Simulation summary

- HfTiSi4 [Amm2], (010) surface, 3.6 Å film: DFT-PBE WF 4.5 eV
- TiNi, (010)-oriented film, film thickness ~10 Å: DFT-PBEsol WF 4.3 eV